First-principles data

At the PET-OMAD-S (machine-learned potential) level, TaZr2CGe2 in P3m1 shows a ΔE_f of 0.1 eV atom⁻¹.
According to PET-MAD-S 1.6 (machine-learned potential), CaZnPt2F12 in P-1 has a ΔE_f of -2.3 eV atom⁻¹.